Simulation summary

Ta<sub>4</sub>N<sub>5</sub> in I4/m, interstitial hydrogen (H<sub>i</sub>) diffusion / r²SCAN+rVV10 on rescaled r²SCAN geometries (remark: not checked against measurements) / migration barrier for diffusion in three dimensions (without zero-point energy) 2.07 eV / migration barrier for diffusion in three dimensions (with zero-point energy from r2SCAN) 1.99 eV
MoC (molybdenum monocarbide) in P-6m2, interstitial fluorine (F<sub>i</sub>) diffusion, the diffusing fluorine pushes a host carbon atom off its site and takes its place along the way / r²SCAN+rVV10 on rescaled r²SCAN geometries (remark: not checked against measurements) / migration barrier for diffusion in three dimensions (without zero-point energy) 2.72 eV / migration barrier for diffusion in three dimensions (with zero-point energy from r2SCAN) 2.68 eV
Mo<sub>2</sub>C (dimolybdenum carbide) in Pbcn, interstitial boron (B<sub>i</sub>) diffusion / r²SCAN (remark: not checked against measurements) / migration barrier for diffusion in three dimensions (without zero-point energy) 2.81 eV / migration barrier for diffusion in three dimensions (with zero-point energy) 2.79 eV
Al<sub>3</sub>Ni<sub>2</sub> in P-3m1, interstitial iodine (I<sub>i</sub>) diffusion, in its equilibrium configuration I kicks out a host Al atom and occupies its site / r²SCAN+rVV10 on rescaled r²SCAN geometries (remark: not checked against measurements; the lowest interstitial has a host atom off its site, which may take a high barrier to reach; in the undisturbed crystal it would dissolve less, bind to vacancies much more strongly and perhaps move faster; reaching this path from the most stable site may cost more) / migration barrier for diffusion in three dimensions (without zero-point energy) 1.56 eV / migration barrier for diffusion in three dimensions (with zero-point energy from r2SCAN) 1.55 eV